Computed values

hexagonal Mn3Sn (P6_3/mmc) by r2SCAN meta-GGA => modulus of elasticity in shear 49 GPa, elastic modulus 120 GPa